Simulation summary

Calculations on the (100) surface of MoGe2 (Pnma) (12.6 Å film) with PBEsol yield an E_vac − E_F of 4.85 eV. With PBEsol, we obtain for a slab model of the (111) surface of Co (about 10 Å thick, with platinum in place of the outermost cobalt) an E_vac − E_F of 5.31 eV. Calculations on a (311) film of Rh (about 11 Å thick) with r2SCAN yield an E_vac − E_F of 4.86 eV. With PBE, we obtain for the (0001) surface of W3Mo (R-3m) (3.7 Å film) an E_vac − E_F of 4.04 eV. With PBE, we obtain for the (110) surface of palladium platinum sulfide PdPtS2 (Pmm2) (6.0 Å thick film) an E_vac − E_F of 5.41 eV. Calculations on the (10-11) surface of tin arsenide Sn4As3 (R-3m) (3.5 Å thick film) with PBE yield an E_vac − E_F of 4.39 eV. With WC, we obtain for Au(111) surface (16.5 Å thick film) an E_vac − E_F of 5.25 eV. In experiments on it, the work function is 5.31 eV (fcc, (111) face). Calculations on WSiC2(010) surface (Pmn2_1) (19.9 Å thick film) with PBE yield an E_vac − E_F of 4.49 eV. With LDA, we obtain for a slab model of the (110) surface of intermetallic CoFe (about 12 Å thick, with platinum in place of the outermost iron) an E_vac − E_F of 5.77 eV. Calculations on hcp Pb(0001) surface (8.7 Å thick film) with PBE yield an E_vac − E_F of 4.06 eV. Experimentally, Pb (Fm-3m) has a work function of 3.97 eV (photoelectric). With PBE, we obtain for L10 FeNi(101) surface (12.3 Å thick film) an E_vac − E_F of 4.86 eV. With WC, we obtain for the (11-20) surface of MgPtO2 (R-3m) (4.5 Å film) an E_vac − E_F of 4.31 eV. Calculations on the (110) surface of ruthenium oxide RuO2 (Pa-3) (6.8 Å thick film) with r2SCAN yield an E_vac − E_F of 4.97 eV. In the lab, RuO2 (P42/mnm) shows a work function of 5 eV (approximate, electrode). Calculations on Br substituting for S (6-fold site) in a sheet of GeBi2S2Te2 (1 in 8) with HSE03 (remark: doubtful: the step to a band edge, which was taken from another method's bands, may not hold here) yield an E_vac − E_F of 4.73 eV. Calculations on L12 AuCu3(111) surface (11.0 Å thick film) with WC yield an E_vac − E_F of 4.99 eV. With PBEsol, we obtain for the (11-20) surface of MgZrN2 (R-3m) (4.8 Å film) an E_vac − E_F of 3.23 eV. Calculations on the (010) surface of niobium tungsten titanium carbide NbW3Ti2C6 (C2/m) (4.6 Å thick film) with PBEsol yield an E_vac − E_F of 4.30 eV. Calculations on C1b PtMnSb(110) surface (8.7 Å thick film) with PBE yield an E_vac − E_F of 4.42 eV. Calculations on a slab model of the (10-10) surface of intermetallic AuCuSn2 (about 7 Å thick, with indium in place of the outermost tin) with revPBE yield an E_vac − E_F of 3.73 eV. With PBEsol, we obtain for intermetallic LiNiAl2(110) surface (Fm-3m) (8.3 Å thick film) an E_vac − E_F of 3.68 eV. Calculations on Ni(001) surface (3.5 Å thick film) with PBE yield an E_vac − E_F of 5.02 eV. Experimentally, it has a work function of 5.22 eV ((001) face). With optB88-vdW, we obtain for the (100) surface of scandium aluminum nitride Sc4AlN5 (C2/m) (4.5 Å thick film) an E_vac − E_F of 3.29 eV. With PBEsol, we obtain for intermetallic AgCd(110) surface (Pm-3m) (7.0 Å thick film) an E_vac − E_F of 4.48 eV. With PBEsol, we obtain for CrB-type CaSi(001) surface (Cmcm) (5.8 Å thick film) an E_vac − E_F of 3.51 eV. With PBE, we obtain for MnP-type MoAs(100) surface (Pnma) (6.1 Å thick film) an E_vac − E_F of 4.74 eV. With PBEsol, we obtain for the (10-10) surface of hafnium zirconium nitride HfZrN2 (R-3m) (5.5 Å thick film) an E_vac − E_F of 3.94 eV. With PBE, we obtain for intermetallic CrFeNiCu(110) surface (P4mm) (6.9 Å thick film) (remark: doubtful) an E_vac − E_F of 4.49 eV. Calculations on Mo2Ti2CN3(100) surface (Imm2) (4.3 Å thick film) with PBEsol yield an E_vac − E_F of 3.92 eV. With MS2, we obtain for the (010) surface of RuNiGe2 (Pmn21) (5.6 Å film) an E_vac − E_F of 4.69 eV. Calculations on the (110) surface of niobium tantalum carbide NbTaC2 (P4/mmm) (9.0 Å thick film) with PBE yield an E_vac − E_F of 3.51 eV. With r2SCAN, we obtain for Zr2CN(110) surface (P4/mmm) (9.2 Å thick film) an E_vac − E_F of 2.89 eV. Calculations on the (001) surface of MgCuO2 (I41/amd) (9.1 Å film) with PBE yield an E_vac − E_F of 4.50 eV.